## Li2Ba4Cd3As6 (Cmcm)
HSE06 hybrid DFT results
calculated minimum direct energy gap: 1.03 eV

## MgHgSi₂As₄ (I4̄, No. 82)
HSE06 hybrid DFT results
calculated minimum direct energy gap: 1.49 eV